Simulation summary

formula  space group  case  method  remark  highest-frequency Γ mode without LO–TO splitting [cm⁻¹]
TiFe2Co2Au  Imm2  +2% biaxial strain in the (001) plane  DFT-PBEsol  doubtful; without LO-TO splitting  345
Zr6Ta3Ir2Rh  Cmmm  +2.25% biaxial strain in the (100) plane  DFT-PBEsol  without LO-TO splitting  210
PtSe2Cl6  P-1  -  PET-OMat-S+D3(BJ) (machine-learned potential)  without LO-TO splitting  380
stibnite Sb2S3  Pnma, #62  -  rVV10  without LO-TO splitting  313
KTlTeSe4  Cm  -  DFT (r2SCAN)  without LO-TO splitting  256
In2AlBAs4  Amm2, #38  (001) in-plane biaxial strain of +1.5%  N12  without LO-TO splitting  517
CaSc2PdPt  Cmcm, #63  -  DFT-PBEsol  without LO-TO splitting  304
Sr2SnO4  P21/m, #11  -  DFT (r2SCAN)  without LO-TO splitting  713